EtOH adsorbed on β-Si3N4(0001) with 6.0 Cl and 6.0 NH per nm² (molecularly adsorbed at 0.67 per nm²) was studied in r2SCAN+rVV10 (remark: at best metastable, as a reacted form is lower in r2SCAN+rVV10), where its shortest nonbonded distance from adsorbate H to surface Cl equals 2.68 Å.